Q: What does r2SCAN+rVV10 give for the reaction Ge-O-H* + SiMe3(NMe2) → Ge-O-SiMe3* + HNMe2 (next cycle's ligand exchange; following O-H* + GeCl4 → O-GeCl3* + HCl and then O-GeCl3* + H2O → O-GeCl2(OH)* + HCl and then O-GeCl2(OH)* + H2O → O-GeCl(OH)2* + HCl and then O-GeCl(OH)2* + H2O → O-Ge(OH)3* + HCl; the grafted Ge is bonded to one O of the surface) on hydroxylated α-cristobalite SiO2(101) (single silanols, 4.9 OH/nm²) (in-plane supercell area of 1.63 nm²)?
A: The ZPE correction to the activation energy relative to the adsorbed state is 0.01 eV, the change in zero-point energy from the separated reactants to the transition state is 0.01 eV, the zero-point energy correction to the adsorption energy before reaction is 0.00 eV and the ΔZPE (separated reactants → separated products) is 0.03 eV.

Q: What does r2SCAN+rVV10 give for the reaction SnH2* → SnH* + H* (decomposition of an adsorbed fragment; the group's H moves to a surface Ge atom that is two bonds from its site) bridging the two atoms of one dimer (Ge and Ge) on otherwise uncovered germanium (001) surface with 2×1 periodicity (A = 2.56 nm² per surface cell)?
A: The E_ZPE(TS) − E_ZPE(initial state) is -0.06 eV and the zero-point correction to ΔE_rxn is 0.02 eV.

Task: estimate the r2SCAN+rVV10 result for the reaction Si-H* + Mn(EtCp)2 → Si-Mn(EtCp)* + EtCpH (ligand exchange on a hydrogen-ended surface) on Si(100)-(2×1) with H-Si-Si-H surface dimers (A = 1.18 nm² per surface cell) (remark: its electronic state is in doubt; the saddle covers only a later part of the step).
Answer: ZPE correction to the activation barrier, relative to the adsorbed state -0.02 eV

Task: estimate the r2SCAN+rVV10 result for the reaction N-H* + Ge(NMe2)4 → N-Ge(NMe2)3* + HNMe2 (first ligand exchange) on β-phase Si3N4(0001) at coverages of 6.0 NH2 nm⁻² and 6.0 NH nm⁻² (in-plane supercell area of 1.50 nm²).
Answer: ZPE correction to the activation energy relative to the adsorbed state -0.01 eV, change in zero-point energy from the separated reactants to the transition state 0.01 eV, zero-point energy correction to the adsorption energy before reaction 0.02 eV and ΔZPE (separated reactants → separated products) -0.01 eV

Task: estimate the r2SCAN+rVV10 result for the reaction AsH3(g) + CH3* → AsH2* + CH4(g) (exchange with a surface group; the molecule's H atom bonds to the surface group's C atom, and the rest of the molecule stays on the surface) at a surface In atom at the trench's edge on otherwise clean InAs(001)-β2(2×4) surface (As-H at a neighbouring site, 2.96 nm² periodic surface cell).
Answer: ZPE correction to the activation barrier, relative to the adsorbed state -0.07 eV, ΔE_ZPE of the TS with respect to the separated reactants -0.02 eV, zero-point energy correction to the adsorption energy before reaction 0.05 eV and ΔZPE of reaction (separated reactants → separated products) 0.08 eV

Q: What does r2SCAN+rVV10 give for the reaction Si-H* + ZrCp(NMe2)3 → Si-Zr(C5H5)(NMe2)2* + HNMe2 (ligand exchange on a hydrogen-ended surface) on Si0.5Ge0.5(100)-(2×1) slab whose dimer atoms each carry one H (A = 1.22 nm² per surface cell) (remark: one random arrangement of the alloy)?
A: The ZPE correction to the activation barrier, relative to the adsorbed state is -0.03 eV, the ΔE_ZPE of the TS with respect to the separated reactants is -0.02 eV, the zero-point energy correction to the adsorption energy before reaction is 0.01 eV and the ΔZPE of reaction (separated reactants → separated products) is 0.11 eV.

Task: estimate the r2SCAN+rVV10 result for the reaction O-H* + Sn(tBu)(NMe2)3 → O-Sn(tBu)(NMe2)2* + HNMe2 (first ligand exchange) on hydroxylated α-Al2O3(0001) with 15.3 bridging OH per nm² (in-plane supercell area of 1.37 nm²).
Answer: ZPE correction to the activation energy relative to the adsorbed state -0.06 eV, change in zero-point energy from the separated reactants to the transition state -0.04 eV and zero-point energy correction to the adsorption energy before reaction 0.02 eV

Q: What does r2SCAN+rVV10 give for the reaction AlCl3(g) + NH2* → NH(AlCl2)* + HCl(g) (exchange with a surface group; the two bonds swap partners) at a surface In atom on otherwise clean InN(10-10) (a neighbouring N bears H, 1.61 nm² cell) (remark: other bonds change too; the surface rearranged as it relaxed)?
A: The zero-point correction to the activation barrier from an intermediate is -0.17 eV, the ΔE_ZPE of the TS with respect to the separated reactants is -0.11 eV and the ΔZPE of reaction (separated reactants → separated products) is -0.14 eV.